{"compound": "the transition state of the gas-phase protolysis SiCl2(CH3)2 + HCl → SiCl3CH3 + CH4", "system": "singlet path", "method": "ωB97X-D3(BJ)", "breaking Si–C bond length [Å]": 2.13, "Mayer bond order of the breaking Si–C bond": 0.64, "breaking H–Cl bond length [Å]": 1.74, "Mayer bond order of the breaking H–Cl bond": 0.31, "forming Si–Cl bond length [Å]": 2.54, "Mayer bond order of the forming Si-Cl bond": 0.54}
{"compound": "missing O atom with S added, near the boundary of amorphous La2O3 on amorphous SiO2", "system": "within non-crystalline La2O3, 0.5 Å from interface no. 1", "method": "HSE", "remark": "one site in one model; one charge is only metastable; the glass itself may hold the carrier; includes a wider rearrangement of the stack; its depth differs with its charge; this method missed its lab check", "(0/-1) charge transition level above the a-La2O3 VBM [eV]": 5.15}
{"compound": "C2H2 adsorbed on H-terminated Si(111), with one H on each top Si atom", "system": "coverage 0.87 × 10¹⁴ cm⁻², molecular state", "method": "r²SCAN+rVV10", "slab deformation energy [eV]": 0.00, "adsorbate contribution to the deformation energy [eV]": 0.00, "ΔE_int of the deformed adsorbate and slab [eV]": -0.10, "nonlocal vdW term of the adsorption energy [eV]": -0.08, "zero-point vibrational energy difference upon adsorption [eV]": 0.01, "highest harmonic wavenumber of the adsorbate [cm⁻¹]": 3512}
{"compound": "wurtzite ZnO doped with 8.33% Cd on the cation sites", "system": "film orientation (0001), biaxial strain +3%, one Zn44Cd4O48 SQS, switching path: uniform, via layered hexagonal", "method": "HSE06 on r²SCAN+rVV10 geometries", "computed electronic band gap (at the transition state) [eV]": 2.63}
{"compound": "dissociation of adsorbed CH2CCH into adsorbed CH2C and CH on the Al-terminated Ni2Al3(10-11) surface", "method": "rev-vdW-DF2", "remark": "a much lower path may exist", "C–C distance at the transition state (breaking bond) [Å]": 2.05, "imaginary frequency of the transition state (magnitude, rigid slab) [cm⁻¹]": 250, "net charge on the adsorbate at the saddle point (Bader partitioning) [e]": -3.52, "zero-point vibrational energy correction to the forward reaction barrier [eV]": -0.09}
{"compound": "gas-phase electron-impact dissociative ionization MoO2Cl2(AsH3) + e⁻ → O⁺ + MoOCl2(AsH3) + 2e⁻", "method": "CCSD(T)//ωB97X-D3(BJ)", "remark": "not checked against measurements; a large triples correction; a ground state's spin is unsure", "thermodynamic threshold (T = 0 K) [eV]": 19.20}
{"compound": "SiO2 on the polar planes of GaN", "system": "Ga dangling bond (backed by three N) with added F (charge 0; at the interface at the Ga face (0001) of GaN; nearest its centre are F at 0.9 Å, Ga at 0.9 Å and N at 2.2 Å) in a stack", "method": "PBEsol on HSE06 geometries", "remark": "atoms' shifts narrowly missed their lab check; one small model of the interface", "defect-induced initial-state Ga 2p CLS of a single atom at 0.9 Å from the centre of the defect [eV]": 0.06, "defect-induced initial-state N 1s CLS of a single atom at 2.2 Å from the centre of the defect [eV]": -0.04, "defect-induced initial-state N 1s CLS of a single atom at 2.4 Å from the centre of the defect [eV]": 0.13, "defect-induced initial-state N 1s CLS of a single atom at 2.5 Å from the centre of the defect [eV]": 0.24, "defect-induced initial-state O 1s CLS of a single atom at 3.0 Å from the centre of the defect [eV]": 0.03, "defect-induced initial-state Ga 2p CLS of a single atom at 3.1 Å from the centre of the defect [eV]": 0.04}
{"compound": "bond-breaking step CH3CH2I* → CH2CH2I* + H* on iodine-precovered ruthenium (0001), 4.9 I nm⁻²", "system": "lateral cell area: 1.02 nm²", "method": "optB88-vdW//rev-vdW-DF2", "remark": "the same calculation in rev-vdW-DF2 missed its lab check on clean surfaces' barriers", "transition-state energy relative to the adsorbed reactant [eV]": 1.18, "transition-state energy relative to the gas-phase reactant [eV]": 0.42}
{"compound": "CaTiO3-based perovskite alloy with 1 In on the Ti sublattice and 1 F on the O sublattice per 8 formula units", "system": "minimum-energy configuration among those examined, symmetry P1, at zero applied stress", "method": "GGA-PBEsol", "remark": "not checked against measurements", "lowest Γ-point optical phonon frequency (40-atom cell, no LO-TO splitting) [cm⁻¹]": 80, "ω_max(Γ) (optical modes, 40-atom cell, no LO-TO splitting) [cm⁻¹]": 805}
{"compound": "cubic Cu", "space_group": "Fm-3m", "system": "Zn_Cu-H_i pair, cell with 108 lattice sites, defect–defect distance 3.10 Å, 3 bridging host atoms, H 6-fold coordinated to Cu", "method": "r²SCAN", "d_min(H-Cu) [Å]": 1.83}
{"compound": "(001)-oriented monoclinic HfO2 on amorphous SiO2", "system": "Hf atom (bonded to 6 O at 2.04 to 2.17 Å; 2.1 Å from the defect's centre; 1.6 Å into the monoclinic HfO2 from the interface) at an O vacancy (charge +2; 3.4 Å into the monoclinic HfO2 from the interface) in a stack", "method": "PBEsol ΔSCF on HSE06 geometries", "remark": "atoms' shifts narrowly missed their lab check; one small model of the interface; atoms move off their sites; the defect has rebonded away from its first site; the frozen core made Hf's shifts 21% too large in test molecules", "Hf 4f core-electron binding energy (CEBE) minus its mean inside the monoclinic HfO2 without the defect [eV]": 0.93, "initial-state contribution to the Hf 4f core-level shift relative to the average line inside defect-free monoclinic HfO2 [eV]": 0.85, "total minus initial-state Hf 4f binding-energy shift, both referenced to the average inside monoclinic HfO2 without the defect [eV]": 0.08}
{"compound": "SiH3CH3* splitting into CH3* and SiH3* on the (111) facet of C54-TiSi2, Si-terminated, with 5.9 I per nm² preadsorbed", "system": "lateral cell area: 1.36 nm²", "method": "rev-vdW-DF2", "remark": "this method missed its lab check on clean surfaces' barriers; the surface itself rearranges; the layer has a lower arrangement that the search missed; DFT didn't follow the whole path", "reverse E_a relative to isolated adsorbed products [eV]": 1.48}
{"compound": "wurtzite GaN", "system": "point defect Ca_Ga, q = -1", "method": "r²SCAN + T-matrix", "remark": "not checked against measurements; the defect's scattering is probably a little low; a charged defect's resonance can depend on the cell's size", "lowest resonant phonon-scattering frequency, sharp or broad, from the scattering phase shifts [THz]": 3.9}
{"compound": "the gas-phase protolysis GeH3OCH3 + CH3OH → GeH2(OCH3)2 + H2", "method": "ωB97M-V//ωB97X-D3(BJ)", "remark": "this method missed its lab check on activation energies", "enthalpy of activation at 298 K (singlet pathway, from separated reactants) [kJ/mol]": 137.1}
{"compound": "transition state for N diffusion into the stepped Rh(211) surface", "system": "Γ_N = 5.6 nm⁻² (4 atoms per cell), only the most weakly bound adatom displaced, between the most stable site 0–2.15 Å deep and the most stable site 2.15–4.3 Å deep", "method": "rev-vdW-DF2", "lower frequency of the two N modes orthogonal to the reaction coordinate in a rigid host [cm⁻¹]": 629, "higher of the two N vibrational frequencies perpendicular to the path (host atoms fixed) [cm⁻¹]": 759}
{"compound": "an extra S atom in amorphous Ru50Ta50", "system": "in one cell, at the most stable site, with nearby atoms Ru 2.26, Ru 2.27, Ru 2.36, Ta 2.36, Ta 2.52, Ta 2.53, Ru 2.63 Å away", "method": "r²SCAN", "remark": "a learned potential made the glass", "S net atomic charge (Bader partitioning) [e]": -1.02, "approx. partial volume V_S [Å^3]": 11.8, "maximum host-atom displacement (Ta atom) [Å]": 0.53}
{"compound": "monoclinic HfO2", "system": "S_O-H_i pair, O sublattice position coordinated by 3 Hf atoms, mean separation 2.08 Å, total spin magnetization 1 μB (charge state +2), 0 μB (charge state +1)", "method": "HSE", "remark": "it has rearranged away from the named sites; one charge is never the lowest (negative U); such energies were too low in their lab check", "vertical transition energy for radiative electron capture, initial charge state +2 [eV]": 2.91, "E_abs for electron photoemission to the conduction band from q = +1 (vertical) [eV]": 5.45}
{"compound": "wurtzite GaN with Nd on 33.3% of the cation sites", "system": "stress-free, one quasi-random Ga32Nd16N48 cell", "method": "GGA-PBEsol", "remark": "not checked against measurements", "c-axis longitudinal acoustic velocity with piezoelectric stiffening [km s⁻¹]": 5.83}
{"compound": "regular O atom (as a self-trapping site) near the interface of amorphous HfO2 on amorphous In3GaZn2O8", "system": "at a depth of 4.3 Å in amorphous In3GaZn2O8 from interface 2, 3-fold coordinated by In", "method": "TASK", "remark": "one site in one model; shallow levels aren't counted", "stable charge state across the a-In3GaZn2O8 band gap [e]": 0.00}
{"compound": "ZrF4···GeH3 pre-reaction complex for gas-phase abstraction leading to ZrF3 + GeH3F", "system": "calculated as a doublet", "method": "ωB97M-V//ωB97X-D3(BJ)", "remark": "not checked against measurements", "H_rel (298 K, separated reactants as zero) [kJ/mol]": -9.0}
{"compound": "tetragonal polymorph of HfO2 (P42/nmc) with 12.5% of its cation sites taken by Y and 6.25% by W", "system": "fully relaxed, single Hf26Y4W2O64 SQS", "method": "GGA-PBEsol", "remark": "not checked against measurements; the tetragonal cell is distorted, and is tetragonal only on average", "smallest of the three pseudocubic lattice parameters [Å]": 5.076, "intermediate pseudocubic lattice constant [Å]": 5.108, "longest cell edge in the pseudocubic setting [Å]": 5.185}
{"compound": "zincblende GaSb", "system": "point defect Sb_Ga, spin state with total moment 0 μB for defect charge +2 and 1 μB for defect charge +1", "method": "HISS + one-dimensional multiphonon theory with HSE06 coupling", "remark": "from an extrapolated curve; other routes probably dominate; such values missed their lab check badly, and real capture can be far faster", "direct multiphonon-emission cross section for conduction-band electron capture at 300 K, q = +2 [cm²]": 1e-21}
{"compound": "amorphous In-Ga-Zn oxide (In:Ga:Zn = 3:1:1)", "system": "O atom (bonded to 2 In and 1 Ga; 2.89 Å from the defect) at an O vacancy (charge +2; the missing O was bonded to 4 In; nearest metals In at 2.2 Å, In at 2.5 Å, In at 2.6 Å, In at 2.7 Å and In at 3.1 Å)", "method": "HSE06 on r²SCAN geometries", "remark": "such values missed their lab check; a learned potential made the glass", "nuclear quadrupole coupling constant C_Q of ¹⁷O [MHz]": 5.43}
{"compound": "added cobalt atom in amorphous SiO2 of normal density made by bond switching", "system": "average of the lowest-energy sites of the cells", "method": "DD-PBE0 on r²SCAN geometries", "remark": "not checked against measurements; the glass is a bond-switching model; charge or spin leaves the guest in some cells; inside a band", "(2+/3+) triple donor level above the valence band [eV]": -0.24}
{"compound": "hexagonal CdSe", "space_group": "P63mc", "system": "B4 structure, tensile axis ∥ [10-10], uniaxial stress state", "method": "r²SCAN", "transverse strain ε_⊥ orthogonal to [-12-10] and the load under an applied tensile strain of 15% [%]": -5.2, "transverse strain ε_⊥ orthogonal to [-12-10] and the load under an applied tensile strain of 17.5% [%]": -6.3, "transverse strain ε_⊥ orthogonal to [-12-10] and the load under an applied tensile strain of 19.3% [%]": -6.9, "transverse strain ε_⊥ orthogonal to [-12-10] and the load under an applied tensile strain of 20% [%]": -7.1, "transverse strain ε_⊥ orthogonal to [-12-10] and the load under an applied tensile strain of 20.6% [%]": -7.3, "transverse strain ε_⊥ orthogonal to [-12-10] and the load under an applied tensile strain of 21.2% [%]": -7.1}
{"compound": "N on O's site near the interface of amorphous HfO2 on amorphous InGa3Zn2O8", "system": "5.5 Å into the amorphous HfO2 from interface 1, at a site bonded to 4 Hf", "method": "HSE", "remark": "one site in one model", "total spin magnetisation in charge state +5 [μ_B]": 0.00, "d_min of the N atom (bond to O, q = +5) [Å]": 1.208, "partial charge of the nitrogen atom from intrinsic atomic orbitals, charge state +5 [e]": 0.33}
{"compound": "cubic C", "space_group": "Fd-3m", "system": "point defect In_C, spin state with total moment 2 μB for defect charge +1 and 1 μB for defect charge 0", "method": "HISS", "remark": "such values missed their lab check", "vertical transition energy for radiative electron capture, initial charge state +1 [eV]": 4.86, "E_abs for electron photoemission to the conduction band from q = 0 (vertical) [eV]": 5.31, "vertical PL energy, valence band hole captured by the defect at q = 0 [eV]": 0.71, "vertical photoionisation energy for hole release from charge state +1 [eV]": 1.16}
{"compound": "clean Ni(111)", "system": "etch step HF(g) → F (on 3 Ni) + H (on 3 Ni) (HF breaking its H-F bond), A = 0.83 nm² per surface cell", "method": "r²SCAN+rVV10", "r(F-H) at the TS, bond broken [Å]": 1.34, "lower bound on the imaginary frequency of the transition state [cm⁻¹]": 998}
{"compound": "short-circuited TiN(111)/Hf0.5Zr0.5O2(001)/TiN(111) capacitor with a polar Pca2_1 film and N-terminated electrodes", "system": "thickness: 10 cation planes, alloy: ordered, electrodes: TiN (B1) strained to the film, model: abrupt single-domain, P reference: cubic fluorite", "method": "PBEsol with a finer k-mesh on r²SCAN+rVV10 geometries", "remark": "the same calculation in HSE06 missed its lab check; an electrode reconstructed", "electron injection barrier at the electrode from which the polarization points away [eV]": 2.32, "n-type SBH (polarization into the interface) [eV]": 3.86, "p-type SBH (polarization away from the interface) [eV]": 1.74, "p-type SBH (polarization into the interface) [eV]": 0.20}
{"compound": "interstitial O near the interface of amorphous Al2O3 on amorphous In3GaZn2O8", "system": "6.2 Å into the amorphous In3GaZn2O8 from interface 2, bonded to 1 In + 2 O at charge +2, bonded to 2 In + 1 Zn at charge -2", "method": "TASK", "remark": "one site in one model; not converged with the cell's size; the same calculation in HSE06 missed its lab check", "U_eff = E(q+1) + E(q−1) − 2E(q) at q = +1 [eV]": 0.27}
{"compound": "a-In–Ga–Zn–O with cation ratio In:Ga:Zn = 2:1:3", "system": "O atom (neighbours Ga at 1.79 Å (which has 4 O), In at 2.15 Å (6 O), In at 2.16 Å (6 O); 3.67 Å from the defect) at an O vacancy (charge 0; the missing O was bonded to 1 In and 2 Zn; nearest metals In at 1.2 Å, Zn at 2.3 Å, Zn at 2.4 Å, In at 3.0 Å and Zn at 3.1 Å)", "method": "r²SCAN with a full core hole", "remark": "such values missed their lab check; a learned potential made the glass; includes a lasting rearrangement of the glass", "shift in the O K-edge absorption threshold with respect to the same atom without the defect [eV]": -0.34, "O K-edge absorption centroid shift relative to the same atom without the defect [eV]": -0.01}
{"compound": "first transition state in the aqueous cleavage of the Sn-O bond of SnF3-OSi(OH)3 (a cluster model of a silicate of Sn) by F⁻", "system": "3 further explicit waters, etchant at 1 mol/L, a path on which the metal first binds the new group; at this point: Sn-F forms and 2 H transfers", "method": "ωB97M-V/SMD//B3LYP-D4", "Wiberg bond index (WBI) for the Sn-O bond to the departing group": 0.62, "central Sn atomic charge (IAO) [e]": 2.09, "IAO charge on the leaving O [e]": -1.03, "WBI(Sn–F, forming)": 0.05}